Within r2SCAN with spin-orbit coupling, self-consistent, rhombohedral vanadium technetium chloride VTcCl6 in R3 is found to have a K (self-consistent r2SCAN+SOC) of -0.70 MJ/m³ and a MAE per magnetic atom (r2SCAN, self-consistent) of -0.424 meV.
tetragonal Ba2FeIF6 in P4/mmm was studied in r2SCAN with spin-orbit coupling, self-consistent, where its K (self-consistent r2SCAN+SOC) equals -2.62 MJ/m³ and its MAE per magnetic atom (r2SCAN, self-consistent) equals -4.645 meV.
Within r2SCAN with spin-orbit coupling, self-consistent, tetragonal TaCo2Ir intermetallic in P4/mmm is found to have a K (self-consistent r2SCAN+SOC) of 5.87 MJ/m³ and a MAE per magnetic atom (r2SCAN, self-consistent) of 0.954 meV.
orthorhombic FeBrF2 in Immm was studied in r2SCAN with spin-orbit coupling, self-consistent, where its K (self-consistent r2SCAN+SOC) equals 1.24 MJ/m³ and its MAE per magnetic atom (r2SCAN, self-consistent) equals 0.587 meV.
Within r2SCAN with spin-orbit coupling, self-consistent, trigonal FeGeOsO6 in P312 is found to have a K (self-consistent r2SCAN+SOC) of 20.95 MJ/m³ and a MAE per magnetic atom (r2SCAN, self-consistent) of 6.046 meV.
tetragonal mercury technetium fluoride HgTcF6 in P4/m was studied in r2SCAN with spin-orbit coupling, self-consistent, where its K (self-consistent r2SCAN+SOC) equals -0.14 MJ/m³ and its MAE per magnetic atom (r2SCAN, self-consistent) equals -0.125 meV.
orthorhombic Rb3CrI5Cl in Amm2 was studied in r2SCAN with spin-orbit coupling, self-consistent, where its K (self-consistent r2SCAN+SOC) equals 0.42 MJ/m³ and its MAE per magnetic atom (r2SCAN, self-consistent) equals 1.159 meV.
Within r2SCAN with spin-orbit coupling, self-consistent, trigonal lanthanum manganese ruthenium oxide LaMnRuO6 in P312 is found to have a K (self-consistent r2SCAN+SOC) of 1.26 MJ/m³ and a MAE per magnetic atom (r2SCAN, self-consistent) of 0.456 meV.
RbLiOs2O6 in P-31m was studied in r2SCAN with spin-orbit coupling, self-consistent, where its K (self-consistent r2SCAN+SOC) equals 39.16 MJ/m³ and its MAE per magnetic atom (r2SCAN, self-consistent) equals 19.07 meV.
Within r2SCAN with spin-orbit coupling, self-consistent, cubic ScCo2Sn intermetallic in Fm-3m is found to have a K (self-consistent r2SCAN+SOC) of -0.66 MJ/m³ and a MAE per magnetic atom (r2SCAN, self-consistent) of -0.124 meV.
triclinic iron platinum fluoride FePtF5 in P-1 was studied in r2SCAN with spin-orbit coupling, self-consistent, where its K (self-consistent r2SCAN+SOC) equals 0.36 MJ/m³ and its MAE per magnetic atom (r2SCAN, self-consistent) equals 0.219 meV.
hexagonal manganese bismuth antimonide Mn4Bi3Sb in P-6m2 was studied in r2SCAN with spin-orbit coupling, self-consistent, where its K (self-consistent r2SCAN+SOC) equals 2.40 MJ/m³ and its MAE per magnetic atom (r2SCAN, self-consistent) equals 0.708 meV.
Within r2SCAN with spin-orbit coupling, self-consistent, tetragonal iron rhodium nitride Fe5RhN4 in P-4m2 is found to have a K (self-consistent r2SCAN+SOC) of -1.43 MJ/m³ and a MAE per magnetic atom (r2SCAN, self-consistent) of -0.168 meV.
half-Heusler MnNiSb in F-43m was studied in the calculation of magnetocrystalline anisotropy (cubic symmetry alone, to second order), where its K (self-consistent r2SCAN+SOC) equals 0.00 MJ/m³, its MAE per magnetic atom (r2SCAN, self-consistent) equals 0.000 meV, its self-consistent r2SCAN anisotropy field equals 0.0 T, its upper bound on the magnetic energy product calculated self-consistently with r²SCAN equals 0 kJ/m³ and its magnetic hardness parameter κ (self-consistent r2SCAN) equals 0.00.
W4FeCoB4 in P4/m was studied in r2SCAN with spin-orbit coupling, self-consistent, where its K (self-consistent r2SCAN+SOC) equals -0.25 MJ/m³ and its MAE per magnetic atom (r2SCAN, self-consistent) equals -0.164 meV.
Within r2SCAN with spin-orbit coupling, self-consistent, tetragonal thallium bismuth iron oxide TlBiFe2O5 in P4/mmm is found to have a K (self-consistent r2SCAN+SOC) of -1.41 MJ/m³ and a MAE per magnetic atom (r2SCAN, self-consistent) of -0.527 meV.
Heusler Co2MnSb in Fm-3m was studied in the calculation of magnetocrystalline anisotropy (cubic symmetry alone, to second order), where its K (self-consistent r2SCAN+SOC) equals 0.00 MJ/m³, its MAE per magnetic atom (r2SCAN, self-consistent) equals 0.000 meV, its self-consistent r2SCAN anisotropy field equals 0.0 T, its upper bound on the magnetic energy product calculated self-consistently with r²SCAN equals 0 kJ/m³ and its magnetic hardness parameter κ (self-consistent r2SCAN) equals 0.00.
Within r2SCAN with spin-orbit coupling, self-consistent, orthorhombic manganese osmium silicide MnOsSi in Pnma is found to have a K (self-consistent r2SCAN+SOC) of 0.42 MJ/m³ and a MAE per magnetic atom (r2SCAN, self-consistent) of 0.112 meV.
Within r2SCAN with spin-orbit coupling, self-consistent, Ruddlesden-Popper Sr3Fe2O6 is found to have a K (self-consistent r2SCAN+SOC) of -0.38 MJ/m³ and a MAE per magnetic atom (r2SCAN, self-consistent) of -0.182 meV.